{"formula": "an intermediate of the gas-phase oxidative addition Mo(C6H6)(CO)2 + CH4 → MoH(C6H6)(CH3)(CO)2", "case": "singlet, with both the old and the new bonds, off the path", "xc": "PW6B95-D3(BJ)//ωB97X-D3(BJ)", "remark": "not checked against measurements", "enthalpy relative to the separated reactants at 298 K [kJ mol⁻¹]": -38.8}
{"formula": "boron nitride", "sg": "F-43m", "case": "boron-on-nitrogen antisite, spin state with total moment 2 μB for defect charge 0 and 1 μB for defect charge -1", "xc": "r²SCAN", "remark": "the spin is unsure; such energies were too low in their lab check", "vertical PL energy, conduction band electron captured by the defect at q = 0 [eV]": 2.22, "vertical photoionization energy for electron emission from charge state -1 [eV]": 3.67, "vertical transition energy for radiative hole capture, initial charge state -1 [eV]": 1.32, "vertical hole photoionization energy of the defect in charge state 0 [eV]": 2.78}